DFT results

[r2SCAN+rVV10//rev-vdW-DF2] CuCl* on Al-terminated θ-CuAl2(001) with 5.5 Cl* per nm² already present, 1.46 nm² cell (remark: the same calculation in rev-vdW-DF2 missed its lab check on clean surfaces; the layer rearranges into a higher form than its reference, and a lower one may exist; an adsorbed state may be short-lived): weakening of adsorption relative to the clean surface (positive if weaker) = 0.82 eV
[rev-vdW-DF2] CHOH adsorbed on Rh(211) precovered with 1.7 hfac per nm², 1.78 nm² cell, hfac: hexafluoroacetylacetonate (remark: this method missed its lab check on clean surfaces; an adsorbed state may be short-lived; the search may have missed a lower arrangement of the layer; the clean surface's cell may differ in width): weakening of adsorption relative to the clean surface (positive if weaker) = 0.08 eV
[rev-vdW-DF2] (CH3)3CN-precovered Mo(110) (2.9 (CH3)3CN per nm²) with adsorbed SiH4, 1.75 nm² cell (remark: this method missed its lab check on clean surfaces; it may split as it lands; an adsorbed state may be short-lived; the clean surface's cell may differ in width): weakening of adsorption relative to the clean surface (positive if weaker) = 0.16 eV
[r2SCAN+rVV10//rev-vdW-DF2] H adatom on acetylacetonate-covered Ru(10-15) (1.8 ligands nm⁻²), 1.69 nm² cell, acac: acetylacetonate (remark: the same calculation in rev-vdW-DF2 missed its lab check on clean surfaces; the clean surface's cell may differ in width): weakening of adsorption relative to the clean surface (positive if weaker) = 0.02 eV
[RPBE//rev-vdW-DF2] NiCp adsorbed on Al/Ni-terminated NiAl(110) precovered with 2.4 Ni(Cp) per nm², 1.64 nm² cell (remark: the same calculation in rev-vdW-DF2 missed its lab check on clean surfaces; the clean surface's cell may differ in width): weakening of adsorption relative to the clean surface (positive if weaker) = 1.65 eV
[rev-vdW-DF2] atomic H adsorbed on Ir(111) precovered with 1.2 (EtCp) per nm², 1.61 nm² cell (remark: this method missed its lab check on clean surfaces; the clean surface's cell may differ in width): weakening of adsorption relative to the clean surface (positive if weaker) = 0.16 eV